{"formula": "SrIn2Ag", "sg": "P4/mmm", "case": "+3% uniaxial strain along [100], other dimensions held", "xc": "PBEsol", "mean distance to the nearest neighbour [Å]": 3.109, "shortest distance from Sr to its first shell of neighbours [Å]": 3.472, "longest distance from Sr to its first shell of neighbours [Å]": 3.958}